DFT results

The reaction [C4H9S]* + Hf(NEtMe)4 → NEtMe* + [C4H9S]Hf(NEtMe)3 (Hf(NEtMe)4 = tetrakis(ethylmethylamido)hafnium) at a full inhibitor layer of butanethiol (bound by BuSH → C4H9S* + ½ H2; 6.1 per nm²) on bare W(110) slab (1.48 nm² cell, gas at 10 Pa) was studied in transition-state theory on r²SCAN+rVV10 (remark: not checked against measurements; an inhibitor lifts off the surface, over an unknown barrier; from a constrained structure, not a true saddle; the final products' energy is unknown; with estimated vibrations), where its log10 of the net rate per site in s⁻¹ at 150 °C, ignoring competing reactions equals -112.8, its log10 of the net rate per site in s⁻¹ at 250 °C, ignoring competing reactions equals -92.6 and its log10 of the net rate per site in s⁻¹ at 350 °C, ignoring competing reactions equals -78.9.

H2 adsorbed on amorphous TiO2 with 4.1 OH per nm², carrying the product of O-H* + Ru(chd)(CO)3 → O-Ru(CO)3(chd·H)* (1.46 nm² cell) was studied in optB88-vdW//r²SCAN+rVV10 (remark: not checked against measurements; one patch of a glass that a learned potential made), where its energy of molecular adsorption, with negative values meaning bound equals -0.13 eV.

Within transition-state theory on r²SCAN+rVV10, the reaction C4H12NSi* + NH3 → C4H14N2Si + H* at a full inhibitor layer of bis(dimethylamino)dimethylsilane (bound by SiMe2(NMe2)2 → SiC4H12N* + C2H6N*; 1.3 per nm²) on bare c-TaN(100) (distorted) (1.54 nm² cell, gas at 10 Pa) (remark: this method missed its lab check on layers' densities and losses; a structure isn't fully relaxed; from a constrained structure, not a true saddle; its electronic state is in doubt; the ideal slab's distortion is peculiar to this cell; with estimated vibrations) is found to have a log10 of the net rate per site in s⁻¹ at 150 °C, ignoring competing reactions of -18.2, a log10 of the net rate per site in s⁻¹ at 250 °C, ignoring competing reactions of -14.1, a log10 of the net rate per site in s⁻¹ at 350 °C, ignoring competing reactions of -11.3 and a log10 of the net rate per site in s⁻¹ at 450 °C, ignoring competing reactions of -9.2.

Within r²SCAN+rVV10, the reaction Si(NCO)4 → SiC4N4O4* (in which the surface's Si-N bond parts) on a-Si3N4 with 4.3 NH2/nm² and 4.3 NH/nm² (1.16 nm² cell) (remark: not checked against measurements; its edge-sharing tetrahedra may be unusually reactive; one patch of a glass that a learned potential made; the reference surface relaxed to a lower form; the slab has a lower form; the surface rearranged as it relaxed) is found to have an E(adsorbed products) − E(separated reactants) of -1.91 eV.

The reaction C5H7O2* + H2O → Hacac + OH* at a full inhibitor layer of acetylacetone (enol) (bound by Hacac → C5H7O2* + H*; 2.6 per nm²) on bare C54-TiSi2(001) (1.57 nm² cell) was studied in optB88-vdW//r²SCAN+rVV10 (remark: r2SCAN+rVV10 missed its lab check on layers' densities and losses; the slab has a lower form), where its ETS − E(separated reactants) equals 0.09 eV and its ΔEr for non-interacting reactants going to non-interacting products equals 1.56 eV.

(cyclopentadienyl)tris(dimethylamido)hafnium adsorbed on clean a-HfO2 surface (1.19 nm² cell, gas at 10 Pa) was studied in transition-state theory on ωB97M-V//r²SCAN+rVV10 (remark: not checked against measurements; crowded by its periodic images; one patch of a glass that a learned potential made), where its log10 θeq of the intact molecule at 250 °C, neglecting reactions equals 0.0.

Within optB88-vdW//r²SCAN+rVV10, tetrakis(dimethylamido)hafnium adsorbed on a full inhibitor layer of phenol (bound by phenol → C6H5O* + ½ H2; 2.5 per nm²) on bare Ru(0001) (1.57 nm² cell) (remark: not checked against measurements) is found to have an energy of molecular adsorption, with negative values meaning bound of -1.03 eV.

Within r²SCAN+rVV10, tricarbonyl(trimethylenemethane)ruthenium adsorbed on a full inhibitor layer of 1-octanethiol (bound by OctSH → C8H17S* + ½ H2; 5.6 per nm²) on clean TiN(100) surface (1.78 nm² cell) (remark: not checked against measurements) is found to have an energy of molecular adsorption, with negative values meaning bound of -0.31 eV.

The reaction Mo(CO)6 → Mo(CO)5* + CO* at a full inhibitor layer of pyridine (bound by pyridine → C5H4N* + ½ H2; 4.6 per nm²), less one molecule per cell, on bare Mo(110) slab (1.54 nm² cell, gas at 10 Pa) was studied in transition-state theory on r²SCAN+rVV10 (remark: not checked against measurements; from a constrained structure, not a true saddle; the rate leaves out the wait in a deeper state, so may be far too fast; the top may be a constrained point on the way into the layer; with estimated vibrations), where its log10 of the pre-exponential factor for the reaction from the adsorbed state in s⁻¹ at 250 °C equals 9.4, its base-10 logarithm of the unimolecular rate constant from the adsorbed state in s⁻¹ at 250 °C equals 11.3, its common logarithm of the rate coefficient for the reverse process (per second) at 250 °C equals -5.3 and its log10 of the reaction probability per impingement at T = 250 °C equals -1.3.

The reaction N-H* + Hf(MeCp)2Me(OMe) → N-Hf(MeCp)2(OMe)* + CH4 (Hf(MeCp)2Me(OMe) = methoxo(methyl)bis(methylcyclopentadienyl)hafnium) on Si(100)-(2×1), with one NH2 and one H on each dimer, and every NH2 on the same side of the row (1.18 nm² cell) was studied in r²SCAN+rVV10, where its H–C separation at the saddle point for the bond that forms equals 1.46 angstrom, its Hf–N separation at the saddle point for the bond that forms equals 2.32 angstrom, its N–H separation at the saddle point for the bond that breaks equals 1.24 angstrom, its Hf–C separation at the saddle point for the bond that breaks equals 2.65 angstrom, its lower bound on the imaginary frequency along the reaction coordinate at the transition state equals 1127 cm^-1 and its ΔE_ZPE of the transition state with respect to the isolated reactants equals -0.03 eV.

Within ωB97M-V//r²SCAN+rVV10, the reaction O-[C3H9Si]* + Ta(NtBu)(NMe2)3 → O-Ta(NtBu)(NMe2)2* + [C3H9Si]NMe2 (Ta(NtBu)(NMe2)3 = (tert-butylimido)tris(dimethylamido)tantalum) at a full inhibitor layer of (dimethylamino)trimethylsilane (bound by SiMe3(NMe2) + H* → SiC3H9* + C2H7N; 2.8 per nm²) on a-SiO2 with an OH site density of 4.1 sites/nm² (1.45 nm² cell) (remark: not checked against measurements; from a constrained structure, not a true saddle; one patch of a glass that a learned potential made; the slab has a lower form) is found to have an ETS − E(separated reactants) of 1.74 eV and an activation barrier from the adsorbed state of 2.52 eV.

The reaction [C6H5O3P]H* + MoCl5 → [C6H5O3P]MoCl4* + HCl at a full inhibitor layer of phenylphosphonic acid (bound by PhPO3H2 + OH* → PC6H6O3* + H2O; 3.6 per nm²) on a-Al2O3 with an OH site density of 7.2 sites/nm² (1.11 nm² cell) was studied in r²SCAN+rVV10 (remark: not checked against measurements; a chelated product may be lower; one patch of a glass that a learned potential made; the slab has a lower form), where its ΔEr for non-interacting reactants going to non-interacting products equals 0.46 eV.

Within r²SCAN+rVV10, the reaction Ru(acac)2(CO)2 → Ru(acac)2(CO)* + CO* (Ru(acac)2(CO)2 = bis(acetylacetonato)dicarbonylruthenium) on bare Pt(111) slab (1.67 nm² cell) is found to have a Ru–C separation at the saddle point for the bond that breaks of 2.53 angstrom and a lower bound on the imaginary frequency along the reaction coordinate at the transition state of 144 cm^-1.

Within transition-state theory on rev-vdW-DF2//r²SCAN+rVV10, the reaction [C6H5N]H* + Hf(NMe2)4 → [C6H5N]Hf(NMe2)3* + HNMe2 (Hf(NMe2)4 = tetrakis(dimethylamido)hafnium) at a full inhibitor layer of aniline (bound by aniline + OH* → C6H6N* + H2O; 3.3 per nm²), less one molecule per cell, on hydroxylated hexagonal La2O3(0001), with 10.0 OH per nm² (1.20 nm² cell, gas at 10 Pa) (remark: not checked against measurements; the slab has a lower form; the surface has many forms, and lower ones may exist; with estimated vibrations) is found to have a log10 of the net rate per site in s⁻¹ at 150 °C, ignoring competing reactions of -10.0, a log10 of the net rate per site in s⁻¹ at 250 °C, ignoring competing reactions of -9.4 and a log10 of the net rate per site in s⁻¹ at 350 °C, ignoring competing reactions of -9.0.

Within r²SCAN+rVV10, the reaction HfCl4 → HfCl3* + Cl* at a full inhibitor layer of aniline (bound by aniline → C6H6N* + H*; 3.6 per nm²), less one molecule per cell, on unpassivated (111)-oriented CoSi2 with a terminal Si-Co-Si trilayer (1.10 nm² cell) (remark: not checked against measurements; an unconfirmed saddle) is found to have an ETS − E(separated reactants) of -1.07 eV, an activation barrier from the adsorbed state of 0.24 eV and a ΔETS = ETS(with inhibitor) − ETS(without inhibitor), best site on each surface of 0.02 eV.

The reaction [C4H9S]* + Hf(NMe2)4 → NMe2* + [C4H9S]Hf(NMe2)3 (Hf(NMe2)4 = tetrakis(dimethylamido)hafnium) at a full inhibitor layer of butanethiol (bound by BuSH → C4H9S* + H*; 4.4 per nm²) on bare NiSi(010) surface, indexed in Pnma with b as the shortest axis (1.13 nm² cell) was studied in r²SCAN+rVV10 (remark: not checked against measurements; crowded by its periodic images; from a constrained structure, not a true saddle; the slab has a lower form), where its activation barrier from the adsorbed state equals 4.11 eV.